Q: What does HSE06+D3(BJ) give for a neutral Br_I center in orthorhombic AcBr2I (#63) (24-site supercell, all Δμ = 0 relative to the elemental phases) (remark: doubtful: it includes the strain energy of another functional's geometry)?
A: The defect formation energy is -0.27 eV.

Q: What does PET-OMat-S (machine-learned potential) give for a neutral Se_Pd center in orthorhombic K2PdSe2 (potassium palladium selenide) (#71) (35-site supercell, all Δμ = 0 relative to the elemental phases)?
A: The defect formation energy is 0.76 eV.

Q: What does WC give for a neutral Bi-on-Sn antisite in LaSnBi2 (P4/mmm) (32-atom cell, from the pure elements) (remark: doubtful: it includes the strain energy of another functional's geometry)?
A: The defect formation energy is -0.08 eV.

Q: What does GGA-PBEsol give for a neutral Zr_i center in orthorhombic Zr3Ti4As4 (zirconium titanium arsenide) (#71) (33-site supercell, all Δμ = 0 relative to the elemental phases)?
A: The defect formation energy is 2.59 eV.

Task: estimate the r²SCAN result for a neutral Vac_Zr center in rhombohedral ZrNb2N3 (zirconium niobium nitride) (#155) (48-site supercell, all Δμ = 0 relative to the elemental phases).
Answer: defect formation energy 2.78 eV

Task: estimate the r²SCAN result for a neutral Vac_Cu center in tetragonal Mg4PtCu intermetallic (#97) (48-site supercell, all Δμ = 0 relative to the elemental phases) (remark: doubtful).
Answer: defect formation energy 0.73 eV

Q: What does HSE give for a neutral Vac_S center (next to 2 Cd and 2 Pb) in monoclinic PbCd5S3Se3 (#8) (36-site supercell, all Δμ = 0 relative to the elemental phases)?
A: The defect formation energy is 2.09 eV.

Task: estimate the OFR2 result for a neutral O interstitial in SrPd2ZnGa (I-4m2) (25-atom cell, from the pure elements) (remark: doubtful: it includes the strain energy of another functional's geometry).
Answer: defect formation energy -2.49 eV